Simulation summary

[transition-state theory on rev-vdW-DF2//r²SCAN+rVV10] hydroxylated α-Al2O3(0001), with 15.3 bridging OH per nm², reaction O-H* + AlBr3 → O-AlBr2* + HBr (first ligand exchange), 1.37 nm² cell (remark: r2SCAN+rVV10 missed its lab check on barriers; the products lie above the transition state): lg(k/s⁻¹), adsorbed state → TS, at 100 °C = 0.3, lg(k/s⁻¹), adsorbed state → TS, at 200 °C = 3.0, lg(k/s⁻¹), adsorbed state → TS, at 300 °C = 4.8, lg(k/s⁻¹), adsorbed state → TS, at 400 °C = 6.1
[CCSD(T)//ωB97X-D3(BJ)] gaseous MnOF, name: fluorooxomanganese (remark: not checked against measurements): VIE = 10.73 eV, adiabatic ionization energy = 10.34 eV, E(neutral) − E(anion) with both at the neutral equilibrium geometry = 2.33 eV, adiabatic electron affinity = 2.42 eV, VDE of the anion = 2.58 eV
[DFT (LDA)] polar orthorhombic (Pca21) Hf0.5Zr0.5O2 with Ca on 3.12% of the cation sites and compensating vacancies on 1.56% of the O sites, (001) film at +2% biaxial strain, one quasi-random Zr16Hf15CaO63 cell, uniform polarization reversal with the polar and spacer layers swapping roles (remark: not checked against measurements): ferroelectric switching barrier = 23.4 meV per formula unit, relative energy of the reversed state (initial state = 0, dopants not redistributed) = 12.3 meV per formula unit, half of the polarisation reversal 2P_s along the c-axis = 46.6 μC/cm2
[rev-vdW-DF2 on r²SCAN+rVV10 geometries] Cu single atom on defective free-standing 1H-MoS₂ monolayer with one missing Mo atom (remark: not checked against measurements; the saddle is unconfirmed; leaving the opening costs more; this method shows no barrier at that structure): penetration barrier through the sheet from the most stable site = -0.08 eV
[G0W0@r²SCAN + r²SCAN+rVV10 relaxation energies] cristobalite-like GeSe₂ [I-42d], Ta_Ge defect (remark: spin-orbit coupling matters here, and is left out; less sure for a partly filled d or f shell; not converged with the cell's size; not checked against measurements): (0/+1) thermodynamic transition level above the valence band edge = 1.28 eV
[r²SCAN-D4/SMD//B3LYP-D4] aqueous cleavage of the Si-O bond of Si(CH3)2(CH2OC(O)(C(CH3)(=CH2)))-OCH3 by acid hydrolysis with H3O⁺, microsolvated by 3 extra waters, 1 mol/L etchant, associative route (remark: this method missed its lab check): G_rel of the reactant complex (RC) at 25 °C, with the infinitely separated reactants set to zero = 14.3 kJ mol⁻¹, G(TS1) − G(separated reactants) for Si–O bond formation with H transfer at 25 °C = 56.8 kJ mol⁻¹, ΔG(INT) vs. separated reactants (adduct, 25 °C) = 55.9 kJ mol⁻¹, G_rel of transition state 2 (H transfer and Si–O bond rupture, 25 °C, zero at the isolated reactants) = 54.9 kJ mol⁻¹, Gibbs free energy change from the separated reactants to the product complex at 25 °C = 11.1 kJ mol⁻¹
[ωB97M-V//ωB97X-D3(BJ)] gas-phase dissociation Zr(NMe2)(OH)3 → Zr(NMe2)(OH)2 + OH (remark: not checked against measurements): bond dissociation energy (BDE) at 0 K = 5.35 eV
[hybrid DFT (HSE06)] monoclinic HfO₂ [P2₁/c], Cᵢ defect, M_tot = 1 μ_B at q = -1, M_tot = 0 μ_B at q = -2, metastable state at q = -1 (remark: one charge is never the lowest (negative U); the host also self-traps holes; from an extrapolated curve; such barriers missed their lab check, and real ones can be far lower): height of the crossing point above the initial-state minimum in the configuration coordinate diagram, hole capture at q = -2 = 1.39 eV
[DD-PBE0 + transition-state theory with r²SCAN prefactors] an O vacancy in amorphous InGaZnO4 of low density (4.75 g/cm³), 168-atom sample no. 5 (remark: a learned potential made the glass; not checked against measurements; corrected for the glass's own relaxation): log₁₀(D / cm² s⁻¹) in charge state +2 at 100 °C = -21.3, log₁₀(D / cm² s⁻¹) in charge state +2 at 200 °C = -17.1, log₁₀(D / cm² s⁻¹) in charge state +2 at 300 °C = -14.4, log₁₀(D / cm² s⁻¹) in charge state +2 at 400 °C = -12.5
[ωB97M(2) with measured sublimation enthalpies and rev-vdW-DF2's formation energy of the solid] reaction Co(iPr-amd)2(g) + 2 SiH2Cl2(g) → CoSi2(s) + 2 CH3CCH(g) + 4 CH3CN(g) + C2H4(g) + 5 H2(g) + 4 HCl(g), iPr-amd: N,N'-diisopropylacetamidinate (remark: the same calculation in ωB97M-V missed its lab check): enthalpy change of the reaction at 298 K = 10.53 eV
[DFT (r2SCAN)] ruthenium atom replacing aluminum at the Σ3 [1-10](112) symmetric tilt grain boundary in NiAl of CsCl type, site of lowest segregation energy, one solute atom per 0.80 nm² (remark: a lower, rearranged form isn't counted): nearest Al neighbor distance of the Ru solute = 2.41 angstrom, nearest Ni neighbor distance of the Ru solute = 2.54 angstrom, QTAIM charge of the Ru solute = -1.29 e, site volume of the Ru solute from Voronoi tessellation = 12.6 Å³
[hybrid DFT (HSE06)] α-AlF3 [R-3c], Mo on Al's site: emission linewidth at 300 K for electron capture by the +1 charge state = 0.89 eV